Simulation summary

WMoTe₂Se₂, 2D slab
functional: vdW-DF-cx
remark: doubtful: it includes the strain energy of another functional's geometry
formation energy: -0.23 eV per atom

corundum-type gallium oxide
functional: PBE+D3(BJ)
remark: doubtful: it includes the strain energy of another functional's geometry
formation energy: -1.85 eV per atom
experiment: Ga2O3 (C2/m): formation enthalpy -1080 kJ/mol (298 K)

trigonal PdPt₃Hg₂Te₆ (#164)
functional: PET-OMat-S (machine-learned potential)
formation energy: -0.37 eV per atom

monoclinic Y₂In₂Sc₄AlGa₃N₁₂ (#5)
functional: GGA-PBE
formation energy: -0.88 eV per atom